Hf4InGaN2 (#187) by DFT-LDA -> electronic density of states near the Fermi level (within about 0.4 eV) 0.335 states/eV per atom
ScHfPt6 (#123) by HSE06 hybrid DFT -> electronic density of states near the Fermi level (within about 0.4 eV) 0.357 states/eV per atom